Computed values

| compound | symmetry | case | functional | remark | result |
|---|---|---|---|---|---|
| Ru atom dissolved interstitially in amorphous TeO2 | - | in charge state +1, E_F = (E_VBM + E_CBM)/2, averaged over the most favourable site per cell | r2SCAN | not checked against measurements; a learned potential made the glass | E_sol (ref. bulk Ru) 0.93 eV; solution energy referenced to the isolated Ru atom -5.34 eV |
| amorphous ternary oxide containing indium and gallium in a mole ratio of 1 to 2 | - | O atom (bonded to 1 In and 2 Ga; 2.75 Å from the defect) at an O vacancy holding two H (charge +2; as one H on metal and a hydroxyl; the missing O was bonded to 3 Ga; nearest metals Ga at 1.8 Å, Ga at 2.3 Å, Ga at 2.7 Å, Ga at 3.0 Å and Ga at 3.0 Å) | LAK on r2SCAN geometries | such values missed their lab check; a learned potential made the glass | C_Q(¹⁷O) 5.00 MHz |
| missing O atom near the SiO2-on-4H-SiC interface on the polar faces (model 3) | - | 0.6 Å into the amorphous SiO2 from interface 2, the C face, (000-1), of 4H-SiC against SiO2, total charge 0, reaction: Si-C + HF → Si-F + H-C | HSE06 | one path at one site in one model; an end point may not be fully relaxed; may include a change elsewhere in the stack; not checked against measurements | energy of the initial state with respect to the neutral site plus free HF 0.05 eV; E_TS − E(site⁰) − E(HF, gas) 2.62 eV; E_FS − E(site⁰) − E(HF, gas) -0.71 eV |
| amorphous ternary oxide containing indium and gallium in a mole ratio of 1 to 1 | - | O atom (bonded to 2 In and 2 Ga at 1.87 to 2.23 Å), sample 6, generated by quenching, no defect introduced | r2SCAN | such values missed their lab check; a learned potential made the glass | C_Q(¹⁷O) 2.47 MHz; quadrupolar asymmetry 0.51 |
| attack of water that breaks the Si–Si bond of the SiGe cluster model Si(OH)3-Si(SiH3)2GeH3 in the aqueous phase | - | associative route in pure H₂O, 3 explicit waters in addition to the reactants | ωB97M-V/C-PCM//B3LYP-D4 | this method missed its lab check | product-complex free energy at 25 °C, referenced to the free reactants -80.4 kJ mol⁻¹ |
| the reaction SiH3N(CH3)2* → SiH2N(CH3)2* + H* on Si-terminated tetragonal MoSi2(112) precovered with 19.4 Mo per nm² | - | 1.24 nm² cell | harmonic transition-state theory on RPBE//rev-vdW-DF2 | the surface itself rearranges; the layer rearranges into a lower form than its reference; the barrier may be far too high, as the top wasn't joined to the reactant; no saddle, as the path falls straight to the products; may be too fast, as any rise to the separated fragments isn't counted; further bonds break past the saddle | common logarithm of the reaction probability per molecule striking the surface from the gas at 300 °C 0.0 |
| bixbyite In2O3 | Ia-3 | Ru on In's site, on the In site with 6 O neighbours at a mean 2.18 Å, net spin 3 μB at charge +2 and 2 μB at charge +1 | HISS + one-dimensional multiphonon theory with HSE06 coupling | the host also self-traps holes; the repulsion is overstated; such values missed their lab check badly, and real capture can be far faster | hole capture cross section by direct multiphonon emission at room temperature for the defect in charge state +1 9.1e-23 cm² |
| initially clean Si(100)-p(2×2) with buckled dimers after adsorption of 3.4 N atoms per nm² | - | removal of one surface atom as Si(g), in-plane supercell area: 1.18 nm2 | HSE06//r2SCAN+rVV10 | not checked against measurements; a rebuilt layer, which a real surface needn't reach; an upper bound | minimum removal energy over the sites sampled, any ligands coming from the surface 5.51 eV |